DFT results

1. Au3CuSn4(1 0 0) in C2/m, monoclinic, 16.1 Å film: PBEsol average nearest-neighbor distance ⟨d_NN⟩ 2.667 angstrom, slab thickness between the outermost nuclei 15.61 angstrom, shortest interatomic contact 2.529 angstrom
2. KNiFeAs2(1 0 0) in I-4m2, tetragonal, 5.7 Å film: PBE (remark: doubtful) average nearest-neighbor distance ⟨d_NN⟩ 2.513 angstrom, slab thickness between the outermost nuclei 4.382 angstrom, shortest interatomic contact 2.249 angstrom
3. BaHg(1 1 0) in Pm-3m, cubic, 17.3 Å film: PBEsol average nearest-neighbor distance ⟨d_NN⟩ 3.457 angstrom, slab thickness between the outermost nuclei 14.57 angstrom, shortest interatomic contact 3.397 angstrom
4. rocksalt CdO(1 1 0), 10.0 Å film: PBEsol average nearest-neighbor distance ⟨d_NN⟩ 2.270 angstrom, slab thickness between the outermost nuclei 8.122 angstrom, shortest interatomic contact 2.242 angstrom
5. BaPtSi, (001) film, about 10 Å thick (on the ordered crystal's own axes), with Ag for the outermost Pt: PBEsol average nearest-neighbor distance ⟨d_NN⟩ 2.629 angstrom, thickness t measured between outermost atomic centres 8.460 angstrom, nearest-neighbor distance between a substituted site and the rest of the film 2.436 angstrom
6. Pb2SSe in P4/nmm, (100) surface, 6.4 Å film: PBEsol average nearest-neighbor distance ⟨d_NN⟩ 2.692 angstrom, slab thickness between the outermost nuclei 4.168 angstrom, shortest interatomic contact 2.513 angstrom
7. hcp Al(10-10), 12.4 Å film: PBE average nearest-neighbor distance ⟨d_NN⟩ 2.807 angstrom, slab thickness between the outermost nuclei 10.37 angstrom, shortest interatomic contact 2.791 angstrom
8. In6Te3Se2S in Cm, monoclinic, two-dimensional structure, 2 layers: PBE+D3(BJ) average nearest-neighbor distance ⟨d_NN⟩ 2.721 angstrom, thickness t measured between outermost atomic centres 26.56 angstrom, average spacing between neighboring layers 13.90 angstrom
9. ZrNi, (001) film, about 8 Å thick, with Al for the outermost Ni: PBE average nearest-neighbor distance ⟨d_NN⟩ 2.633 angstrom, thickness t measured between outermost atomic centres 6.739 angstrom, nearest-neighbor distance between a substituted site and the rest of the film 2.725 angstrom
10. Ir2Ni(0001) in P-3m1, trigonal, 6.4 Å film: PBE average nearest-neighbor distance ⟨d_NN⟩ 2.571 angstrom, slab thickness between the outermost nuclei 4.090 angstrom, shortest interatomic contact 2.571 angstrom
11. Nb3VC2N2 in P-6m2, (11-20) surface, 9.1 Å film: PBE average nearest-neighbor distance ⟨d_NN⟩ 2.047 angstrom, slab thickness between the outermost nuclei 7.597 angstrom, shortest interatomic contact 2.008 angstrom
12. BaCa in Pm-3m, (110) surface, 13.1 Å film: PBEsol average nearest-neighbor distance ⟨d_NN⟩ 3.904 angstrom, slab thickness between the outermost nuclei 10.13 angstrom, shortest interatomic contact 3.872 angstrom
13. Si2CGe(1 0 0) in Pmn21, orthorhombic, 6.8 Å film: PBEsol average nearest-neighbor distance ⟨d_NN⟩ 1.975 angstrom, slab thickness between the outermost nuclei 6.191 angstrom, shortest interatomic contact 1.804 angstrom
14. nickeline (NiAs) in P63/mmc, hexagonal, (11-20) surface, 3.6 Å film: PBEsol average nearest-neighbor distance ⟨d_NN⟩ 2.307 angstrom, slab thickness between the outermost nuclei 2.323 angstrom, shortest interatomic contact 2.307 angstrom
15. PtCu3(1 0 0) in P2/m, monoclinic, 12.6 Å film: LDA average nearest-neighbor distance ⟨d_NN⟩ 2.453 angstrom, slab thickness between the outermost nuclei 11.03 angstrom, shortest interatomic contact 2.386 angstrom
16. Sb2Se3 in Pnma, sheet, 2 layers: PBE+D3(BJ) average nearest-neighbor distance ⟨d_NN⟩ 2.677 angstrom, thickness t measured between outermost atomic centres 11.23 angstrom, average spacing between neighboring layers 5.963 angstrom